Computed values

Within DFT-PBEsol, cobalt on the silicon site (Co_Si) in zinc-blende silicon carbide (electrically neutral, paramagnetic with 1 unpaired e⁻) (remark: rough, as its spin state depends on the k-points; rough, as an atom is too loosely held to be harmonic) is found to have a stretching force constant between Co and C (the 4 nearest C) of 8.1 eV/Å².